According to r2SCAN-L, monoclinic PtS2F2 (C2/m) (4.5 GPa) has a density of states within about 0.2 eV of the Fermi level of 0.426 states/eV per atom.
According to SCAN, tetragonal V2Pt3Zn (P4/mmm) has a density of states within about 0.2 eV of the Fermi level of 0.532 states/eV per atom.
According to r²SCAN, hexagonal TaPt5 (P-62m) has a density of states within about 0.2 eV of the Fermi level of 0.654 states/eV per atom.
At the MS-PBEl level, tetragonal MnAu4Mg3 (I4/mmm) (under biaxial strain of +0.75% in the (001) plane) shows a density of states within about 0.2 eV of the Fermi level of 0.315 states/eV per atom, a spin polarisation near the Fermi level of -10.96 % and a largest spin moment on one atom of 4.114 μB.
At the r²SCAN level, orthorhombic Hf4FeCu3 (Pmmm) (under biaxial strain of +1.6% in the (001) plane) (remark: doubtful: a missing or small moment may come from starting with too little spin, or none) shows a density of states within about 0.2 eV of the Fermi level of 0.966 states/eV per atom.
At the r²SCAN level, cubic V6CrGe (Pm-3) (3 GPa) shows a density of states within about 0.2 eV of the Fermi level of 0.766 states/eV per atom.
According to HSE06, monoclinic TaW2Ti4V2 (C2/m) has a density of states within about 0.2 eV of the Fermi level of 0.867 states/eV per atom.
According to r²SCAN, Hf2Ge (I4/mcm) (+1.6% biaxial strain in the (110) plane) (remark: doubtful) has a density of states within about 0.2 eV of the Fermi level of 0.368 states/eV per atom.
At the MS-PBEl level, orthorhombic Ir2PtNi (Pmm2) shows a density of states within about 0.2 eV of the Fermi level of 1.105 states/eV per atom and a mean Fermi velocity of 3.316 10⁵ m/s.
According to PBEsol, orthorhombic LuRu2BP (Cmcm) has a density of states within about 0.2 eV of the Fermi level of 0.443 states/eV per atom, a shear modulus (Hill average) of 73.06 GPa, a Young's modulus (Hill average) of 195.8 GPa, a Poisson's ratio (Hill average) of 0.340, a longitudinal speed of sound in a polycrystal of 5.576 km/s and a transverse speed of sound in a polycrystal of 2.745 km/s.
At the PBEsol level, cubic TiRh2Al (Fm-3m) shows a density of states within about 0.2 eV of the Fermi level of 0.832 states/eV per atom, a mean Fermi velocity of 2.603 10⁵ m/s, an elastic constant C11 of 197.5 GPa, an elastic constant C12 of 222.6 GPa and an elastic constant C44 of 102.5 GPa.
At the PBEsol level, Nb2Co2Al (Immm) shows a density of states within about 0.2 eV of the Fermi level of 1.033 states/eV per atom, a shear modulus (Hill average) of 60.33 GPa, a Young's modulus (Hill average) of 164.9 GPa, a Poisson's ratio (Hill average) of 0.367, a longitudinal speed of sound in a polycrystal of 6.055 km/s and a transverse speed of sound in a polycrystal of 2.776 km/s.